DFT results

PBEsol run on CdHg3Zn2S6 [P3m1], B substituting for Zn (site 2 of 2), 1 in 6 (remark: doubtful) finished: substitution energy E_sub = 2.75 eV
PBEsol run on Mg₃MnN₃ [Cmcm, no. 63], substitutional C on the N site (CN) (6-fold site), 1 out of 12 finished: substitution energy E_sub = 2.63 eV